DFT results

amorphous HfSiO4, reaction Si-O + HCl → Si-Cl + H-O of one molecule with one Si-O bond, at one 1.62 Å bond picked as typical, with the attacked Si bonded to 4 O, and the leaving O to 2 Si at an angle of 138° to the bond by r2SCAN+rVV10 (remark: this method missed its lab check on reaction energies; a learned potential made the glass; other bonds change too; the search is unsure in glasses with a metal; the attacked bond doesn't fully break) → reaction energy relative to the gas-phase molecule and the pristine glass (negative = exothermic) 1.41 eV
Ti5Si3 (P63/mcm), V on Ti's site, the lowest of the inequivalent sites by RPBE on r2SCAN geometries (remark: not checked against measurements) → V impurity formation energy, referenced to bulk V and bulk Ti 0.07 eV
cubic Sc2O3 (Ia-3), interstitial Ar by HSE06 (remark: the carriers may be the host's own; a lower state may be missing; the guest may have taken a host atom's site; this method missed its lab check) → highest thermodynamically stable charge state 2 e
amorphous In-Ga-Zn oxide (In:Ga:Zn = 10:1:1), O atom (bonded to 2 In, 1 Ga and 1 Zn; 2.52 Å from the defect) at an O vacancy holding two H (charge 0; as two H on metals; the missing O was bonded to 2 In and 1 Ga; nearest metals In at 1.8 Å, In at 2.1 Å, Ga at 2.9 Å, In at 3.2 Å and In at 3.5 Å) by LAK on r2SCAN geometries (remark: such values missed their lab check; a learned potential made the glass) → ¹⁷O quadrupolar coupling constant C_Q 2.85 MHz
InAl3P4 (P-43m), Co on In's site, an ordered alloy by r2SCAN with HSE06 band edges (remark: less sure for a partly filled d or f shell; the host's gap may be too narrow; this method missed its lab check) → donor level (1+/0) above Ev 0.39 eV, donor ionization energy (1+/0) 2.02 eV, acceptor ionization energy (0/1−) 0.67 eV, acceptor level (0/1−) below Ec 1.73 eV
zinc-blende GaP (F-43m), N on P's site next to S on P's site, charge 0, spin 1/2, about Cs symmetry, nucleus: Ga with 1 N at 2.05 Å, 2 P at 2.43 to 2.44 Å and 1 S at 2.59 Å, with the most spin by PBEsol on HSE06 geometries (remark: this charge is never the stable one) → ∫(ρ↑ − ρ↓) dV over the atom's Voronoi cell 0.157 electrons
gallium zinc oxide (amorphous, 1 Ga per 1 Zn), Ga atom (bonded to 4 O; 3.41 Å from the defect) at an O vacancy holding two H (charge 0; as two H on metals; the missing O was bonded to 2 Ga and 1 Zn; nearest metals Ga at 1.8 Å, Ga at 1.9 Å, Zn at 2.4 Å, Zn at 2.6 Å and Ga at 3.4 Å) by HSE06 on r2SCAN geometries (remark: such values missed their lab check; a learned potential made the glass; includes a lasting rearrangement of the glass) → ⁷¹Ga NMR quadrupolar coupling parameter C_Q 24.1 MHz
bare W(110), one impact of a neutral 25 eV Ne atom, incident along the normal, aimed at a point 0.1 Å from the highest W atom, on a line that passes 0.10 Å from W at the top and 1.48 Å from W 2.1 Å below the top, slab at 0 K, depths below the host's highest atom, negative above it by r2SCAN molecular dynamics (remark: one trajectory, not a mean) → shortest projectile–atom distance in the 0.8 fs snapshot 3.77 Å, shortest projectile–atom distance in the 5 fs snapshot 3.12 Å, shortest projectile–atom distance in the 9.3 fs snapshot 2.47 Å, shortest projectile–atom distance in the 13.5 fs snapshot 1.83 Å, shortest projectile–atom distance in the 19.1 fs snapshot 1.30 Å, shortest projectile–atom distance in the 21.7 fs snapshot 1.50 Å